[r2SCAN+U] orthorhombic V₂O₃F in Amm2: mh* (∥ b) = 1.7 m_0, hole effective mass along [001] = 1.7 m_0, hole effective mass along the a axis = 5.5 m_0
[DFT (r2SCAN)] SrNdCuSe2S in Cmcm: hole effective mass along the a axis = 0.77 m_0, hole effective mass along [001] = 1.3 m_0, mh* (∥ b) = 1.3 m_0
[r2SCAN+rVV10] monoclinic Cd₃AsI₂Br in Pm: mh* (∥ b) = 0.17 m_0, mh at 19° to [001] = 2.4 m_0, effective hole mass along a direction tilted 19° from the normal to the b–c plane = 2.6 m_0
[r2SCAN+rVV10] rhombohedral rhenium tribromide in R3̄m: basal-plane hole effective mass = 9.4 m_0, hole effective mass along [001] = 46 m_0
[r2SCAN+rVV10] Rb3NaCe3Se8 in R-3m: basal-plane hole effective mass = 2.9 m_0, hole effective mass along [001] = 6.9 m_0
[DFT (r2SCAN)] monoclinic thallium bismuth scandium sulfide (Tl₃BiSc₂S₆) in C2/m: effective mass of holes along c* = 0.22 m_0, mh* (∥ b) = 0.68 m_0, hole effective mass along the a axis = 0.70 m_0
[r2SCAN+U] AlCrTaO6 in P42nm: basal-plane hole effective mass = 1.9 m_0, hole effective mass along [001] = 2.7 m_0
[r2SCAN+rVV10] orthorhombic LiH₂I in Cmcm: mh* (∥ b) = 1.5 m_0, hole effective mass along [001] = 2.8 m_0, hole effective mass along the a axis = 2.9 m_0
[r2SCAN+U] orthorhombic Co₃OF₅ in Amm2: hole effective mass along the a axis = 12 m_0, mh* (∥ b) = 15 m_0, hole effective mass along [001] = 16 m_0
[DFT (r2SCAN)] Mg3BN3 in P63/m: basal-plane hole effective mass = 2.3 m_0, hole effective mass along [001] = 2.0 m_0
[DFT (r2SCAN)] rhombohedral lithium thallium niobium oxide (Li₆TlNbO₆) in R3̄m: basal-plane hole effective mass = 2.7 m_0, hole effective mass along [001] = 0.97 m_0
[r2SCAN+rVV10] rhombohedral lead plutonium chloride (PbPuCl₆) in R3̄: basal-plane hole effective mass = 1.4 m_0, hole effective mass along [001] = 2.2 m_0